Computed values

Compound	Symmetry	Method	Result
tetragonal Ni$_2$IrGa	P4/mmm, tetragonal	DFT (r2SCAN)	minimum Ir–Ga interatomic distance 2.55 Å; NN Ni–Ni separation 2.55 Å
cubic Cu$_5$ZnO$_8$	F-43m, cubic	DFT (r2SCAN)	shear modulus G 67.6 GPa; Young's modulus E 181 GPa; Poisson's ratio 0.34; theoretical density 6.06 g/cm³; inverse volume compressibility 187 GPa; universal anisotropy index A^U 0.17
orthorhombic Y$_2$Ni$_3$Sn$_5$	Cmc2$_1$, orthorhombic	DFT (r2SCAN)	formation enthalpy -0.5 eV/atom
hexagonal ScHSe	P-6m2, hexagonal	hybrid DFT (HSE06)	theoretical bandgap 1.5 eV
monoclinic Pd$_2$AgGa$_6$	C2/m, monoclinic	DFT (r2SCAN)	density of states at the Fermi energy 0.31 per eV per atom
orthorhombic Ba$_3$In$_4$Sn$_4$	Immm, orthorhombic	DFT (r2SCAN)	number of electrons in occupied 5p states per Ba atom 6.0; normalized first moment of the occupied Ba 5p projected density of states about E$_F$ -14.19 eV; number of electrons in occupied 5s states per In atom 1.4; normalized first moment of the occupied In 5s projected density of states about E$_F$ -5.16 eV; number of electrons in occupied 5p states per In atom 2.0; normalized first moment of the occupied In 5p projected density of states about E$_F$ -3.26 eV
monoclinic KLiSiAs$_2$	C2/m, monoclinic	DFT (r2SCAN)	theoretical bandgap 0.2 eV
orthorhombic Ba$_3$Pd$_3$In$_8$	Immm, orthorhombic	DFT (r2SCAN)	unscreened Drude plasma frequency ħω_p 2.74 eV; minimum unscreened plasma energy over polarizations 2.49 eV; lowest-energy plasmon 10.75 eV; plasmonic figure of merit −ε′/ε″ at 633 nm 0.13; solar absorptivity of the opaque material 42 %; visible transmittance T$_{vis}$ at a film thickness of 10 nm 23 %
cubic Nb$_4$Fe$_2$N	Fd-3m, cubic	r²SCAN + spin-orbit coupling	μ$_{orb}$ of Fe (spins ∥ a) 0.044 μ_B
triclinic CaB$_4$O$_6$F$_2$	P-1, triclinic	DFT (r2SCAN)	shear modulus G 27.4 GPa; Young's modulus E 69.7 GPa; Poisson's ratio 0.27; theoretical density 2.36 g/cm³; inverse volume compressibility 41.7 GPa; universal anisotropy index A^U 8.5
orthorhombic In$_3$Sb	Pmmm, orthorhombic	r²SCAN+rVV10	elastic stiffness C44 21.9 GPa; elastic stiffness C55 8.9 GPa; elastic stiffness C66 6.6 GPa
hexagonal PrCuCd	P-62m, hexagonal	DFT (r2SCAN)	average volume per atom 23 Å3/atom